- polar o-Hf0.5Zr0.5O2 co-doped on the cation sublattice with Y (6.25%) and Ta (6.25%), zero pressure, one Hf14Zr14Y2Ta2O64 SQS: HSE06 hybrid DFT average low-frequency dielectric constant at constant strain 23.3, ε11^S (static, a = long axis) 20.2, static relative permittivity εr along the b axis at constant strain 25.5, κ along the polar axis c (static, fixed strain) 24.3
- dissociative attachment process e + TeOF3 → F⁻ + TeOF2 in the gas phase: CCSD(T)//ωB97X-D3(BJ) (remark: not checked against measurements) thermochemical threshold at 0 K -1.56 eV
- CHC adsorbed on Si-terminated tetragonal MoSi2(112): rev-vdW-DF2 shortest C-Si distance (adsorbate C, surface Si) 1.86 angstrom, shortest C-Mo distance (adsorbate C, surface Mo) 2.25 angstrom, C–C bond distance in the adsorbate 1.45 angstrom, carbon–hydrogen bond length in the adsorbate 1.10 angstrom
- gas-phase reaction HfCl4 + cyclo[OSiH2OSiH2OSiH2OSiH2] → Hf(OSiH2OSiH2OSiH2OSiH2Cl)Cl3, second reactant: a molecular model of a siloxane ring of four Si; surface modeled: silica: transition-state theory with Eckart tunneling on r2SCAN-D4//ωB97X-D3(BJ) (remark: not checked against measurements; another of the model's groups binds in the highest saddle, which may lie too low) log10 k at 100 °C (high-pressure limit, k in cm³ molecule⁻¹ s⁻¹) -21.9, log10 k at 200 °C (high-pressure limit, k in cm³ molecule⁻¹ s⁻¹) -20.5, log10 k at 300 °C (high-pressure limit, k in cm³ molecule⁻¹ s⁻¹) -19.6, log10 k at 400 °C (high-pressure limit, k in cm³ molecule⁻¹ s⁻¹) -19.0
- amorphous InGaZnO4 of low density (4.75 g/cm³), O atom (bonded to 2 In, 1 Ga and 1 Zn at 1.93 to 2.26 Å), defect-free, quenched sample 7: r2SCAN with semicore states (remark: such values missed their lab check; a learned potential made the glass) ¹⁷O quadrupolar coupling constant C_Q 2.29 MHz
- pair of neutral P and Zn atoms in vacuum, lowest-energy spin-unrestricted solution found: scalar-relativistic r2SCAN net number of unpaired spins at a separation of 1.1 Å 1, net number of unpaired spins at a separation of 1.2 Å 1, net number of unpaired spins at a separation of 1.3 Å 1, net number of unpaired spins at a separation of 1.4 Å 1, net number of unpaired spins at a separation of 1.5 Å 1, net number of unpaired spins at a separation of 1.6 Å 1
- polar orthorhombic (Pca21) HfO2 with La on 3.12% of the cation sites, Al on 3.12% of the cation sites and compensating vacancies on 1.56% of the O sites, stress-free, one quasi-random Hf30LaAlO63 cell, uniform polarization reversal with oxygen crossing the cation planes, through Pbcm: r2SCAN meta-GGA (remark: the same calculation in r2SCAN+rVV10 missed its lab check; real films switch at far lower fields) Ec,int from the path's maximum slope, forward direction 19.4 MV/cm, intrinsic coercive field from the maximum slope of the switching path, backward 16.8 MV/cm
- polar orthorhombic (Pca21) HfO2 with Y on 6.25% of the cation sites, compensating vacancies on 1.56% of the O sites and uncompensated vacancies on 1.56% of the O sites, stress-free, one quasi-random Hf30Y2O62 cell, single domain, axis 1 the long one and 3 along the polarization as counted from fluorite: GGA-PBEsol (remark: not checked against measurements) elastic stiffness C11 366 GPa, elastic stiffness C22 372 GPa, elastic stiffness C33 366 GPa, elastic stiffness C23 126 GPa, elastic stiffness C13 117 GPa, elastic stiffness C12 148 GPa